{"formula": "Ti2Pd2AlSb", "sg": "I-42d", "case": "Al vacancy", "xc": "r²SCAN with HSE06 band edges", "transition level ε(3+/2+) measured from the VBM [eV]": 0.24, "transition level ε(3+/2+) measured down from the CBM [eV]": 0.62, "transition level ε(2+/1+) measured from the VBM [eV]": 0.32, "transition level ε(2+/1+) measured down from the CBM [eV]": 0.55, "transition level ε(1+/0) measured from the VBM [eV]": 0.43, "transition level ε(1+/0) measured down from the CBM [eV]": 0.44}
{"formula": "ZnS", "sg": "P3m1", "case": "Zn on S's site, site 1b at 1/3 2/3 0.84", "xc": "HSE06", "transition level ε(2+/1+) measured from the VBM [eV]": 1.80, "transition level ε(2+/1+) measured down from the CBM [eV]": 1.59, "transition level ε(1+/0) measured from the VBM [eV]": 2.00, "transition level ε(1+/0) measured down from the CBM [eV]": 1.39, "transition level ε(0/1-) measured from the VBM [eV]": 2.95, "transition level ε(0/1-) measured down from the CBM [eV]": 0.43}
{"formula": "ZnSnAsP", "sg": "I212121", "case": "Mn on Sn's site", "xc": "r²SCAN with HSE06 band edges", "remark": "further charges may be stable", "transition level ε(0/1-) measured from the VBM [eV]": 0.25, "transition level ε(0/1-) measured down from the CBM [eV]": 0.89, "transition level ε(1-/2-) measured from the VBM [eV]": 0.62, "transition level ε(1-/2-) measured down from the CBM [eV]": 0.52}
{"formula": "Ag2CuAsO4", "sg": "P1", "case": "Sr_Ag, site 1a at 0.17 0.75 0.53", "xc": "DD-RSH-CAM", "transition level ε(1+/0) measured from the VBM [eV]": 1.53, "transition level ε(1+/0) measured down from the CBM [eV]": 0.11}
{"formula": "beta-PbTeO3", "case": "Pb_i", "xc": "r²SCAN with HSE06 band edges", "remark": "further charges may be stable", "transition level ε(4+/2+) measured from the VBM [eV]": 1.08, "transition level ε(4+/2+) measured down from the CBM [eV]": 2.74, "transition level ε(2+/0) measured from the VBM [eV]": 2.85, "transition level ε(2+/0) measured down from the CBM [eV]": 0.97, "transition level ε(0/1-) measured from the VBM [eV]": 2.90, "transition level ε(0/1-) measured down from the CBM [eV]": 0.92}
{"formula": "SrAu2SnSe4", "sg": "I222", "case": "H_i", "xc": "HSE06", "transition level ε(1+/1-) measured from the VBM [eV]": 0.43, "transition level ε(1+/1-) measured down from the CBM [eV]": 0.88}
{"formula": "AgInW2O8", "sg": "P2/c", "case": "N_O, site 4g at 0.38 0.12 0.9", "xc": "r²SCAN with HSE06 band edges", "transition level ε(0/1-) measured from the VBM [eV]": 0.83, "transition level ε(0/1-) measured down from the CBM [eV]": 2.69}
{"formula": "cubic perovskite CsCaF3", "case": "V_F", "xc": "DD-RSH-CAM", "transition level ε(1+/0) measured from the VBM [eV]": 9.53, "transition level ε(1+/0) measured down from the CBM [eV]": 3.37, "transition level ε(0/1-) measured from the VBM [eV]": 11.34, "transition level ε(0/1-) measured down from the CBM [eV]": 1.56}
{"formula": "bixbyite In2O3", "sg": "Ia-3", "case": "(Ga_In + Si_In) complex", "xc": "r²SCAN", "transition level ε(2+/1+) measured from the VBM [eV]": 0.01}
{"formula": "La2MoO6", "sg": "I4_1/acd", "case": "O_i", "xc": "r²SCAN with HSE06 band edges", "transition level ε(2+/1+) measured from the VBM [eV]": 0.90, "transition level ε(2+/1+) measured down from the CBM [eV]": 3.10, "transition level ε(1+/0) measured from the VBM [eV]": 0.96, "transition level ε(1+/0) measured down from the CBM [eV]": 3.04, "transition level ε(0/2-) measured from the VBM [eV]": 2.19, "transition level ε(0/2-) measured down from the CBM [eV]": 1.81}
{"formula": "NaS2", "sg": "I-42d", "case": "Br_S, site 16e at 0.03 0.25 0.3", "xc": "HSE06", "transition level ε(1+/0) measured from the VBM [eV]": 0.35, "transition level ε(1+/0) measured down from the CBM [eV]": 2.74, "transition level ε(0/1-) measured from the VBM [eV]": 1.37, "transition level ε(0/1-) measured down from the CBM [eV]": 1.72}
{"formula": "scheelite-type BaMoO4", "sg": "I4_1/a", "case": "Ta_Mo", "xc": "HSE06", "remark": "further charges may be stable", "transition level ε(1+/1-) measured from the VBM [eV]": 1.61, "transition level ε(1+/1-) measured down from the CBM [eV]": 3.97}